{"formula": "rhombohedral AgPt3Ca4", "sg": "R-3m", "case": "neutral Ca-on-Pt antisite (8-fold site), relative to the pure elements, supercell of 32 atoms", "xc": "PET-MAD-S 1.6 (machine-learned potential)", "formation energy [eV]": 2.39}
{"formula": "Ga2Te5", "sg": "C2/m", "case": "sheet, 2 layers", "xc": "rVV10", "electron affinity [eV]": 4.40}
{"formula": "Zn4AgNi", "case": "(100)-oriented film, ~13 Å thick ({001} of the parent tetragonal lattice), outermost Zn replaced by Cd", "xc": "DFT-LDA", "work function [eV]": 4.09}
{"formula": "tetragonal Cd2SeTe", "sg": "I-42d", "case": "(110) surface, 4.4-Å-thick slab", "xc": "TASK", "electron affinity [eV]": 2.68}
{"formula": "TaMo2", "sg": "P-3m1", "case": "Mn substituting for Mo (next to 2 Mo and 6 Ta), 1 in 24", "xc": "HSE", "substitution energy [eV]": 1.96}
{"formula": "trigonal BiSnAu", "sg": "P3m1", "case": "substitutional Sb on the Sn site, 1-in-9 replacement", "xc": "r²SCAN", "lattice constant a [Å]": 4.261, "lattice constant c [Å]": 5.160, "mean distance from the doped site to its 3 nearest neighbours [Å]": 2.738, "change in volume per atom [%]": -0.216}
{"formula": "triclinic ZrS2Br2", "sg": "P-1", "xc": "rVV10", "bulk modulus [GPa]": 24}
{"formula": "triclinic Cu2La2P3", "sg": "P-1", "case": "neutral Cu-site vacancy (5-fold site), cell size N_atoms = 28", "xc": "r²SCAN", "density of states within about 0.4 eV of the Fermi level [states/eV per atom]": 0.365}
{"formula": "rhombohedral W2Ta5", "sg": "R-3m", "xc": "PET-OMAD-S (machine-learned potential)", "lowest optical phonon at the zone centre (negative if imaginary) [cm⁻¹]": 87.34}
{"formula": "K2RuF2Cl4", "sg": "C2/m", "case": "Cs substituting for K, 1 in 8", "xc": "GGA-PBEsol", "net spin moment of the cell [μB]": 8, "largest spin moment on one atom [μB]": 1.199}
{"formula": "cubic Ca4Te3Se", "sg": "Pm-3m", "case": "neutral Te-on-Se antisite, relative to the pure elements, supercell of 32 atoms", "xc": "HSE", "formation energy [eV]": 0.40}
{"formula": "Sn4Ge6SiC", "sg": "Cm", "xc": "r²SCAN-L", "calculated band gap [eV]": 0.00}
{"formula": "2H-AlAgO2", "case": "substitutional vanadium on the Ag site, 1-in-8 replacement", "xc": "r²SCAN+rVV10", "net spin moment of the cell [μB]": 3.962, "largest spin moment on one atom [μB]": 2.340}
{"formula": "monoclinic Cu7Ni", "sg": "P2/m", "case": "neutral Cu-site vacancy (site 4 of 5), cell size N_atoms = 32", "xc": "r²SCAN", "mean outward shift of the defect site's first shell of neighbours [Å]": -0.023, "largest shift of a host atom [Å]": 0.026}
{"formula": "Ru3Ti5", "case": "(110)-oriented film, approximately 9 Å thick, with Ni on the outermost Ru sites", "xc": "HSE", "work function [eV]": 4.05}
{"formula": "rhombohedral AuNi2PtSc4", "sg": "R-3m", "case": "(11-20) surface, 11.4-Å-thick slab", "xc": "GGA-PBEsol", "density of states within about 0.2 eV of the Fermi level [states/eV per atom]": 0.713}